{"formula": "monoclinic Zr3MoN5", "sg": "P2_1/m, monoclinic", "xc": "r2SCAN", "density ρ [g cm⁻³]": 6.44, "E_hull (compound itself excluded from the hull) [meV per atom]": 5, "cohesive energy per atom [eV atom⁻¹]": 6.71}